DFT results

crystal, space group, functional, DOS within ~0.2 eV of E_F [states/eV per atom]
TaNbW6, Cmmm, HSE12s, 0.269